DFT results

Calculations on cubic CoCu (Pm-3m) with DFT (PBEsol) yield a density of states within about 0.2 eV of the Fermi level of 0.848 states/eV per atom, a mean Fermi velocity of 3.171 10⁵ m/s, a spin polarisation near the Fermi level of -71.95 %, a largest spin moment on one atom of 1.407 μB and an energy relative to the P2/m structure of 130.7 meV/atom.
With DFT (PBE), we obtain for trigonal LiCu2 (P-3m1) a density of states within about 0.2 eV of the Fermi level of 0.302 states/eV per atom and a mean Fermi velocity of 9.313 10⁵ m/s.
With DFT (PBEsol), we obtain for an ultrathin sheet of FeBr2 (ferrous bromide) a density of states within about 0.2 eV of the Fermi level of 0.837 states/eV per atom, a spin polarisation near the Fermi level of -100 % and a largest spin moment on one atom of 3.368 μB.
With optB86b-vdW, we obtain for cubic Si4GeC3 (P-43m) (+0.5% uniaxial strain parallel to [111]) (remark: doubtful) a density of states within about 0.2 eV of the Fermi level of 0.112 states/eV per atom.
Calculations on monoclinic V2TaMoC4 (C2/m) with DFT (r2SCAN) yield a density of states within about 0.2 eV of the Fermi level of 0.429 states/eV per atom.
With DFT (PBE), we obtain for BaCuGaP2 (I-4m2) (+1% uniaxial strain along [100], other dimensions held) (remark: doubtful) a density of states within about 0.2 eV of the Fermi level of 0.105 states/eV per atom.
Calculations on Ta3W2Ru5 (P2/m) (at 4 GPa) with DFT (PBE) yield a density of states within about 0.2 eV of the Fermi level of 0.620 states/eV per atom.
With DFT (PBEsol), we obtain for tetragonal Ba2TaRuO6 (P4/mmm) a density of states within about 0.2 eV of the Fermi level of 0.357 states/eV per atom, a spin polarisation near the Fermi level of -14.69 % and a largest spin moment on one atom of 0.532 μB.
With DFT (PBE), we obtain for rhombohedral LaBiFe2O6 (R32) (-2.4% (0001) biaxial strain) a density of states within about 0.2 eV of the Fermi level of 0.470 states/eV per atom, a spin polarisation near the Fermi level of -64.28 % and a largest spin moment on one atom of 2.831 μB.
With DFT (PBEsol), we obtain for PtAl2 (I4/mmm) a density of states within about 0.2 eV of the Fermi level of 0.242 states/eV per atom and a mean Fermi velocity of 9.601 10⁵ m/s.
With rSCAN, we obtain for hexagonal WMoN2 (P63/mmc) a density of states within about 0.2 eV of the Fermi level of 0.330 states/eV per atom.
Calculations on hexagonal HfCl3 (hafnium trichloride) (P63/mcm) with DFT (PBE) (remark: doubtful) yield a density of states within about 0.2 eV of the Fermi level of 0.370 states/eV per atom.
Calculations on hexagonal HfZrN2 (P-6m2) (in the HfTiN2 lattice) with LAK yield a density of states within about 0.2 eV of the Fermi level of 0.222 states/eV per atom and a mean Fermi velocity of 6.901 10⁵ m/s.
Calculations on monoclinic ZrHf3Si4 (Pm) (in the ZrTi3Si4 lattice) with DFT (r2SCAN) yield a density of states within about 0.2 eV of the Fermi level of 0.202 states/eV per atom.
With BLYP, we obtain for tetragonal YSc2N3 (I4/mmm) (-1.5% (110) biaxial strain) a density of states within about 0.2 eV of the Fermi level of 0.015 states/eV per atom.
Calculations on monoclinic W2MoGe2Si4 (Cm) (-4.5% uniaxial strain parallel to [010]) with DFT (PBEsol) yield a density of states within about 0.2 eV of the Fermi level of 0.205 states/eV per atom, an energy relative to the unstrained cell of 33.60 meV/atom and a uniaxial stress, positive in tension of -16.94 GPa.
With DFT (r2SCAN), we obtain for HgGeBi2 (P3m1) a density of states within about 0.2 eV of the Fermi level of 0.440 states/eV per atom and a mean Fermi velocity of 4.303 10⁵ m/s.
With LAK, we obtain for orthorhombic HfZr2TaSi4 (Pmm2) a density of states within about 0.2 eV of the Fermi level of 0.416 states/eV per atom.
Calculations on GaAl3As4 (P2/m) with PBE+D3 yield a density of states within about 0.2 eV of the Fermi level of 0.309 states/eV per atom.
Calculations on tetragonal HgPbSe2 (P4mm) (under 2 GPa) with vdW-DF-cx (remark: doubtful) yield a density of states within about 0.2 eV of the Fermi level of 0.236 states/eV per atom and a mean Fermi velocity of 6.781 10⁵ m/s.
With DFT (r2SCAN), we obtain for tetragonal CdHgSe2 (P4/mmm) (relaxed from orthorhombic Amm2) a density of states within about 0.2 eV of the Fermi level of 0.297 states/eV per atom, a mean Fermi velocity of 5.398 10⁵ m/s and an energy relative to the P4/mmm structure of 0.00 meV/atom.
Calculations on L12 Fe3Ni (in the Fe3Pt lattice) with PW91 yield a density of states within about 0.2 eV of the Fermi level of 1.278 states/eV per atom, a mean Fermi velocity of 2.721 10⁵ m/s, a spin polarisation near the Fermi level of -49.91 % and a largest spin moment on one atom of 2.525 μB.
Calculations on hexagonal Be (beryllium) (P63/mmc) with r2SCAN+D3(BJ) yield a density of states within about 0.2 eV of the Fermi level of 0.064 states/eV per atom.
Calculations on a sheet of HfSnSe4 (+1% uniaxial strain along a shortest lattice vector) with optB86b-vdW yield a density of states within about 0.2 eV of the Fermi level of 0.210 states/eV per atom.